formula & case & method & remark & result \\
\hline
low-density non-crystalline InGaZnO$_{4}$ (mass density 5.24 g/cm³) & O atom (bonded to 1 In, 1 Ga and 1 Zn; 3.02 Å from the defect) at interstitial H (charge +1; as a hydroxyl; nearest metals In at 2.6 Å, In at 2.7 Å, Ga at 3.0 Å, Ga at 3.1 Å and Zn at 3.1 Å) & LAK on r²SCAN geometries & such values missed their lab check; a learned potential made the glass & nuclear quadrupole coupling constant C_Q of ¹⁷O 4.89 MHz \\
amorphous phase of In-Ga-Zn-O with 1:1:2 cation stoichiometry & O atom (neighbours Zn at 1.88 Å (which has 3 O), In at 2.12 Å (5 O), In at 2.19 Å (5 O); 2.44 Å from the defect) at an O vacancy (charge +2; the missing O was bonded to 1 In and 3 Zn; nearest metals In at 2.1 Å, Zn at 2.3 Å, Zn at 2.5 Å, Zn at 2.8 Å and Ga at 3.4 Å) & LAK on r²SCAN geometries & such values missed their lab check; a learned potential made the glass & nuclear quadrupole coupling constant C_Q of ¹⁷O 6.03 MHz; η (EFG) 0.41 \\
amorphous phase of In-Ga-Zn-O with 1:2:1 cation stoichiometry & O atom (bonded to 3 Ga; 3.48 Å from the defect) at interstitial H (charge -1; as H on metal; nearest metals Ga at 1.7 Å, Zn at 1.7 Å, Ga at 2.5 Å, Zn at 2.7 Å and Ga at 3.0 Å) & r²SCAN & such values missed their lab check; a learned potential made the glass; usually not the lowest form at this charge; includes a lasting rearrangement of the glass & nuclear quadrupole coupling constant C_Q of ¹⁷O 5.22 MHz; η (EFG) 0.46 \\
amorphous indium gallium oxide with an atomic In:Ga ratio of 1:2 & O atom (bonded to 2 In and 2 Ga; to 2 In and 1 Ga without the defect; 3.97 Å from the defect) at interstitial H (charge -1; as a hydroxyl; nearest metals Ga at 2.5 Å, In at 2.6 Å, Ga at 2.7 Å, In at 2.7 Å and In at 3.5 Å) & r²SCAN & such values missed their lab check; a learned potential made the glass; metals trap two of the electrons, and in HSE06 such forms are almost never as stable as charge +1; includes a lasting rearrangement of the glass & nuclear quadrupole coupling constant C_Q of ¹⁷O 3.48 MHz; η (EFG) 0.61 \\
amorphous indium gallium oxide with an atomic In:Ga ratio of 3:1 & O atom (bonded to 4 In at 2.10 to 2.47 Å), defect-free, quenched sample 1 & LAK on r²SCAN geometries & such values missed their lab check; a learned potential made the glass & nuclear quadrupole coupling constant C_Q of ¹⁷O 0.86 MHz \\